DFT results

formula, symmetry, method, result
CaCeCuS4, No. 11, r2SCAN, absolute value of the nuclear quadrupole coupling constant of copper 22.6 MHz; highest ν_NQR(Cu) 12.7 MHz
C11H10Cl2N4OZn, Fdd2, r2SCAN+rVV10, absolute value of the nuclear quadrupole coupling constant of oxygen 8.20 MHz; highest ν_NQR(O) 2.35 MHz; principal EFG component V_zz at the Cl site 9.99 ×10²¹ V/m²; EFG asymmetry parameter η at the Cl site 0.24; absolute value of the nuclear quadrupole coupling constant of chlorine 19.7 MHz; highest ν_NQR(Cl) 9.96 MHz
Sr2H2Po, I4/mmm, r2SCAN, absolute value of the nuclear quadrupole coupling constant of hydrogen 0.0036 MHz; highest ν_NQR(H) 0.0027 MHz; principal EFG component V_zz at the Po site 15.0 ×10²¹ V/m²; EFG asymmetry parameter η at the Po site 0.00
CoCuP, P4/nmm, r2SCAN, absolute value of the nuclear quadrupole coupling constant of copper 16.2 MHz; highest ν_NQR(Cu) 8.08 MHz; principal EFG component V_zz at the P site -3.49 ×10²¹ V/m²; EFG asymmetry parameter η at the P site 0.00
BaGaIn2Mg, No. 119, r2SCAN, absolute value of the nuclear quadrupole coupling constant of magnesium 6.81 MHz; highest ν_NQR(Mg) 2.04 MHz; principal EFG component V_zz at the In site -5.64 ×10²¹ V/m²; EFG asymmetry parameter η at the In site 0.81; absolute value of the nuclear quadrupole coupling constant of indium 105 MHz; highest ν_NQR(In) 16.6 MHz
MnTa2NbS8, Pmm2, r2SCAN+rVV10, absolute value of the nuclear quadrupole coupling constant of niobium 59.7 MHz; highest ν_NQR(Nb) 9.55 MHz
MnN3Zn2, No. 36, r2SCAN, absolute value of the nuclear quadrupole coupling constant of manganese 20.9 MHz; highest ν_NQR(Mn) 6.22 MHz
CaGeMg3N4, No. 88, r2SCAN, absolute value of the nuclear quadrupole coupling constant of germanium 17.4 MHz; highest ν_NQR(Ge) 2.78 MHz
TiCu2, Cmcm, r2SCAN, absolute value of the nuclear quadrupole coupling constant of copper 8.01 MHz; highest ν_NQR(Cu) 4.04 MHz
Ga3Ir2V3, No. 189, r2SCAN, absolute value of the nuclear quadrupole coupling constant of gallium 33.6 MHz; highest ν_NQR(Ga) 17.2 MHz
Ce2HLiO3, No. 71, r2SCAN, absolute value of the nuclear quadrupole coupling constant of hydrogen 0.018 MHz; highest ν_NQR(H) 0.014 MHz
La2MnP4Rh3, No. 115, r2SCAN, absolute value of the nuclear quadrupole coupling constant of manganese 7.25 MHz; highest ν_NQR(Mn) 2.12 MHz
Ag4Ba2GeSb3, No. 115, r2SCAN+rVV10, absolute value of the nuclear quadrupole coupling constant of germanium 87.6 MHz; highest ν_NQR(Ge) 14.6 MHz
Cu2GaPd4Sr, No. 166, r2SCAN, absolute value of the nuclear quadrupole coupling constant of copper 10.7 MHz; highest ν_NQR(Cu) 5.37 MHz; principal EFG component V_zz at the Ga site -2.25 ×10²¹ V/m²; EFG asymmetry parameter η at the Ga site 0.00; absolute value of the nuclear quadrupole coupling constant of gallium 9.31 MHz; highest ν_NQR(Ga) 4.66 MHz
CaNi2In3, Cmcm, r2SCAN, absolute value of the nuclear quadrupole coupling constant of nickel 4.02 MHz; highest ν_NQR(Ni) 2.01 MHz
CuS5Sr2Ti, No. 36, r2SCAN, absolute value of the nuclear quadrupole coupling constant of titanium 23.2 MHz; highest ν_NQR(Ti) 4.93 MHz
Au8CaZn2, No. 12, r2SCAN, absolute value of the nuclear quadrupole coupling constant of zinc 7.90 MHz; highest ν_NQR(Zn) 2.25 MHz
CaGeRu2Si, No. 107, r2SCAN, absolute value of the nuclear quadrupole coupling constant of ruthenium 92.7 MHz; highest ν_NQR(Ru) 27.5 MHz; principal EFG component V_zz at the Ge site 5.29 ×10²¹ V/m²; EFG asymmetry parameter η at the Ge site 0.00; absolute value of the nuclear quadrupole coupling constant of germanium 25.1 MHz; highest ν_NQR(Ge) 4.18 MHz
MoO6Sr2Ta, No. 225, r2SCAN+U, absolute value of the nuclear quadrupole coupling constant of tantalum 21.8 MHz; highest ν_NQR(Ta) 4.68 MHz; principal EFG component V_zz at the Mo site -0.093 ×10²¹ V/m²; EFG asymmetry parameter η at the Mo site 0.00; absolute value of the nuclear quadrupole coupling constant of molybdenum 0.050 MHz; highest ν_NQR(Mo) 0.015 MHz
Al2CaS2Se2, No. 66, r2SCAN, absolute value of the nuclear quadrupole coupling constant of aluminum 4.47 MHz; highest ν_NQR(Al) 1.32 MHz; principal EFG component V_zz at the Se site -10.8 ×10²¹ V/m²; EFG asymmetry parameter η at the Se site 0.70; principal EFG component V_zz at the S site -4.31 ×10²¹ V/m²; EFG asymmetry parameter η at the S site 0.89
BIr2Mg2, No. 71, r2SCAN, absolute value of the nuclear quadrupole coupling constant of boron 2.44 MHz; highest ν_NQR(B) 1.23 MHz
Ba2SrTe7Th, No. 44, r2SCAN+rVV10, absolute value of the nuclear quadrupole coupling constant of strontium 6.59 MHz; highest ν_NQR(Sr) 1.03 MHz; principal EFG component V_zz at the Th site -7.26 ×10²¹ V/m²; EFG asymmetry parameter η at the Th site 0.50; absolute value of the nuclear quadrupole coupling constant of thorium 546 MHz; highest ν_NQR(Th) 157 MHz
CaMg5Sr2, No. 139, r2SCAN, absolute value of the nuclear quadrupole coupling constant of calcium 0.202 MHz; highest ν_NQR(Ca) 0.043 MHz
alpha-O7V2Zn2, -, r2SCAN, absolute value of the nuclear quadrupole coupling constant of vanadium 4.01 MHz; highest ν_NQR(V) 0.839 MHz
AuHfZn, No. 187, r2SCAN, absolute value of the nuclear quadrupole coupling constant of zinc 24.9 MHz; highest ν_NQR(Zn) 7.48 MHz
CsNiAsF6, C2, r2SCAN+U, absolute value of the nuclear quadrupole coupling constant of nickel 33.1 MHz; highest ν_NQR(Ni) 16.6 MHz; principal EFG component V_zz at the As site -14.8 ×10²¹ V/m²; EFG asymmetry parameter η at the As site 0.24; absolute value of the nuclear quadrupole coupling constant of arsenic 111 MHz; highest ν_NQR(As) 56.1 MHz
Br4CaGe, No. 12, r2SCAN+rVV10, absolute value of the nuclear quadrupole coupling constant of germanium 3.83 MHz; highest ν_NQR(Ge) 0.628 MHz
Lu2O2Se, No. 164, r2SCAN, absolute value of the nuclear quadrupole coupling constant of oxygen 1.24 MHz; highest ν_NQR(O) 0.372 MHz; principal EFG component V_zz at the Se site 7.35 ×10²¹ V/m²; EFG asymmetry parameter η at the Se site 0.00
Al2NbTi, No. 123, r2SCAN, absolute value of the nuclear quadrupole coupling constant of niobium 32.4 MHz; highest ν_NQR(Nb) 5.40 MHz; principal EFG component V_zz at the Al site -2.60 ×10²¹ V/m²; EFG asymmetry parameter η at the Al site 0.18; absolute value of the nuclear quadrupole coupling constant of aluminum 9.23 MHz; highest ν_NQR(Al) 2.75 MHz
BaLaMnO6Sn, No. 8, r2SCAN+U, absolute value of the nuclear quadrupole coupling constant of lanthanum 28.6 MHz; highest ν_NQR(La) 5.76 MHz; principal EFG component V_zz at the Mn site -2.31 ×10²¹ V/m²; EFG asymmetry parameter η at the Mn site 0.29; absolute value of the nuclear quadrupole coupling constant of manganese 18.4 MHz; highest ν_NQR(Mn) 5.44 MHz
AlEu2O6Ti, No. 14, r2SCAN, absolute value of the nuclear quadrupole coupling constant of titanium 2.07 MHz; highest ν_NQR(Ti) 0.442 MHz
Cu4RbSe3, No. 123, r2SCAN, absolute value of the nuclear quadrupole coupling constant of copper 18.2 MHz; highest ν_NQR(Cu) 9.12 MHz